Calculated properties

| Compound | Space group | Functional | Result |
|---|---|---|---|
| Ca-Hf-Rh compound CaHf4Rh5 | P4/mmm | r2SCAN | cell volume per atom 18.0 Å3/atom |
| Y-Rh-In compound Y2Rh2In3 | C2/m | r2SCAN | Bader volume averaged over Y sites 16.4 Å^3; Bader volume averaged over Rh sites 24.5 Å^3; Bader volume averaged over In sites 23.0 Å^3 |
| Nb-V-W compound Nb2VW8 | C2/m | r2SCAN | cell volume per atom 16.0 Å3/atom |
| silver arsenide (Ag2As3) | C2/m | r2SCAN | rate of change of the band gap with pressure -24.6 meV/GPa; theoretical bandgap volume deformation potential αV 1.44 eV; theoretical volume deformation potential of the minimum direct band gap 2.78 eV; inverse volume compressibility 58.7 GPa |